Computed values

compound & space group & theory & K0 [GPa] \\
\hline
Mn6Ga2Ge & C2/m & r2SCAN & 84 \\
Be2(NO3)3F & C2 & r2SCAN+rVV10 & 13 \\